DFT results

We ran r²SCAN on TlNi2Se2 in I4/mmm and found that its shear modulus is 20.5 GPa, its Young's modulus is 53.7 GPa, its Poisson ratio is 0.31, its density is 7.88 g/cm³, its hydrostatic bulk modulus is 46.8 GPa and its universal anisotropy index is 0.79.
When IrBiBr6 in C2, no. 5 is calculated with r2SCAN+rVV10, the hole mass (at 8° from [101]) is 1.9 m_e, the hole mass (at 6° from [10−1]) is 2.3 m_e and the hole mass (along b) is 3.8 m_e.
When SnHfO4 in I4_1md, no. 109 is calculated with HSE06, the calculated least direct gap is 4.06 eV, the calculated band gap with spin-orbit coupling is 4.07 eV and the calculated least direct gap with spin-orbit coupling is 4.07 eV.
We ran r²SCAN on Pd4TiZr2As4 in Pm, no. 6 and found that its volume is 17.8 Å³/atom.
When Co2HfMg in P4/mmm, no. 123 is calculated with r²SCAN, the colour CIELAB (L*) is 78, the colour CIELAB (a*) is 0.00, the colour CIELAB (b*) is 1 and the colour CIELAB (C*) is 1.
When AuPd8Y3 in R3m, no. 160 is calculated with r²SCAN, the volume is 18.1 Å³/atom.
When C6H14Cl4N2Pd in P-1 is calculated with r2SCAN with spin–orbit coupling, the valence spin splitting is 0.00 meV, the valence spin splitting coefficient α is 0.00 eV Å, the conduction spin splitting is 0.00 meV and the conduction spin splitting coefficient α is 0.00 eV Å.
We ran r²SCAN on Zn2PdSr in Cmcm, no. 63 and found that its absorption of a small sphere in water (400 to 700 nm) is 30 μm²/μm³ and its absorption of a small sphere in water (700 to 1350 nm) is 4.7 μm²/μm³.
We ran r2SCAN+rVV10 on C16H6O10Ti2 in I4_122, no. 98 and found that its shear modulus is 13.1 GPa, its Young's modulus is 35.5 GPa, its Poisson ratio is 0.35, its density is 1.11 g/cm³, its hydrostatic bulk modulus is 38.4 GPa and its universal anisotropy index is 27.
We ran r²SCAN on TiSc2Se4 in C2/m, no. 12 and found that its field gradient Vzz (Sc) is -0.99 ×10²¹ V/m², its field gradient's asymmetry (Sc) is 0.13, its quadrupole coupling size (Sc) is 5.27 MHz, its highest NQR line (Sc) is 1.13 MHz, its field gradient Vzz (Ti) is -4.42 ×10²¹ V/m² and its field gradient's asymmetry (Ti) is 0.21.
When K2CuMnS4 in Fddd is calculated with r²SCAN, the energy above hull is 17 meV/atom, the cohesive energy is 3.52 eV/atom and the density is 2.78 g/cm³.
We ran r2SCAN+rVV10 on NpY3Na3Se8 in R-3m, no. 166 and found that its net moment is 0.00 μB/atom.
We ran r²SCAN on RuZr2Si2 in C2/m, no. 12 and found that its electrons per atom (filled shells, Zr 4d) is 3.1, its band centre from the Fermi level (filled shells, Zr 4d) is -2.24 eV, its electrons per atom (filled shells, Ru 4d) is 7.5, its band centre from the Fermi level (filled shells, Ru 4d) is -2.93 eV, its electrons per atom (filled shells, Si 3p) is 2.9 and its band centre from the Fermi level (filled shells, Si 3p) is -3.55 eV.
When GaInPbF6 in P312, no. 149 is calculated with r²SCAN, the mean electron mass is 1.90 m_e.
When C9H9NNaO7PS in P-1, no. 2 is calculated with r2SCAN+rVV10, the energy of formation is -0.67 eV/atom.
We ran r2SCAN+rVV10 on C5H10Cl3MoO2 in P-1, no. 2 and found that its bulk over shear modulus is 1.89, its longitudinal sound speed is 3.11 km/s, its transverse sound speed is 1.73 km/s, its mean sound speed is 1.93 km/s, its Debye temperature is 253 K and its minimum lattice thermal conductivity is 0.71 W/(m K).